According to r2SCAN, the (110) face of K2NaZnF6 (Fm-3m) (8.8 Å thin film) has a surface energy of 0.49 J/m^2. At the r²SCAN+rVV10 level, the (001) face of ferberite (iron tungstate) (7.4 Å thin film) (remark: doubtful: it includes the strain energy of another functional's geometry) shows a surface energy of 1.34 J/m^2. According to r²SCAN+SOC, the (010) face of Mg2LaPt (Cmcm) (5.2 Å thin film) (remark: doubtful: it includes the strain energy of another functional's geometry) has a surface energy of 0.86 J/m^2. According to PBEsol, the (110) surface of BaSr (Fd-3m) (10.1 Å film) has a surface energy of 0.36 J/m^2. According to HSE06, the (010) face of ferrous pyrophosphate (P21/c) (9.8 Å thin film) has a surface energy of 0.53 J/m^2. According to vdW-DF-cx, the (11-20) face of CsYCdBr6 (P312) (14.3 Å thin film) (remark: doubtful: it includes the strain energy of another functional's geometry) has a surface energy of 0.22 J/m^2. At the HSE12s+SOC level, the (110) face of InTeS (Cmcm) (11.3 Å thin film) (remark: doubtful: it includes the strain energy of another functional's geometry) shows a surface energy of 0.48 J/m^2. At the PBEsol level, the (001) face of Hf2Sn (I4/mmm) (19.2 Å thin film) shows a surface energy of 2.75 J/m^2. At the PET-OMat-S (machine-learned potential) level, the (001) face of NiCuTe (P4/nmm) (17.3 Å thin film) shows a surface energy of 0.42 J/m^2. According to r²SCAN+D3(BJ)-ATM, the (010) face of double perovskite Sr2InNbO6 (P21/c) (11.5 Å thin film) (remark: doubtful: it includes the strain energy of another functional's geometry) has a surface energy of 1.44 J/m^2. At the HISS level, the (0001) face of Pt3Te8 (R-3) (7.2 Å thin film) (remark: doubtful: it includes the strain energy of another functional's geometry) shows a surface energy of 0.30 J/m^2. According to MS-PBEl, the (110) face of Hf2C (Fd-3m) (8.1 Å thin film) (remark: doubtful: it includes the strain energy of another functional's geometry) has a surface energy of 2.92 J/m^2. At the WC level, the (101) surface of Y4Ag (I4/mmm) (10.4 Å film) (remark: doubtful: it includes the strain energy of another functional's geometry) shows a surface energy of 1.21 J/m^2. According to r²SCAN+SOC, the (001) face of Ba3CaMg (Cmcm) (9.3 Å thin film) has a surface energy of 0.35 J/m^2. According to r2SCAN, the (010) face of Pd3In2As (Cmc21) (10.2 Å thin film) (remark: doubtful: it includes the strain energy of another functional's geometry) has a surface energy of 0.95 J/m^2. At the Stillinger-Weber (force field) level, the (11-20) surface of CdZn2Se3 (P3m1) (8.2 Å film) shows a surface energy of 0.86 J/m^2. According to optB88-vdW, the (100) surface of SrAg2Zn2 (P4/nmm) (4.5 Å film) (remark: doubtful: it includes the strain energy of another functional's geometry) has a surface energy of 0.79 J/m^2. At the r2SCAN level, the (110) face of Ir4Ni5 (I4/mmm) (5.5 Å thin film) shows a surface energy of 2.78 J/m^2. According to PET-MAD-S 1.6+D3(BJ) (machine-learned potential), the (101) surface of Ga2Te5 (I4/m) (10.3 Å film) has a surface energy of 0.44 J/m^2. According to HSE06, the (311) face of Ag3Te (Pm-3m) (7.7 Å thin film) (remark: doubtful: it includes the strain energy of another functional's geometry) has a surface energy of 0.25 J/m^2. Measurements on Cu0.4Au0.6 (alloy) find a mean surface energy of 0.91 J/m² (1123 K). According to HSE06, the (001) face of Au3Cu2 (Immm) (22.5 Å thin film) (remark: doubtful: it includes the strain energy of another functional's geometry) has a surface energy of 1.04 J/m^2. At the PBEsol level, the (100) surface of Cd2SnSiP4 (I-4) (11.5 Å film) shows a surface energy of 0.83 J/m^2. According to LDA, the (110) face of Ru3RhAl4 (P4/mmm) (10.5 Å thin film) (remark: doubtful: it includes the strain energy of another functional's geometry) has a surface energy of 2.63 J/m^2. At the WC level, the (11-20) surface of ZrCuAl (P-6m2) (8.4 Å film) (remark: doubtful: it includes the strain energy of another functional's geometry) shows a surface energy of 2.13 J/m^2.